First-principles data

| crystal | theory | remark | ΔE_diss(0 K) [eV] |
|---|---|---|---|
| vapor-phase elimination of atomic O from TaOCl₃ to give TaCl₃ | CCSD(T)//ωB97X-D3(BJ) | not checked against measurements; a ground state's spin is unsure | 8.17 |
| the gas-phase dissociation TeH(SiH3) → Te(SiH3) + H | CCSD(T)//ωB97X-D3(BJ) | not checked against measurements | 2.72 |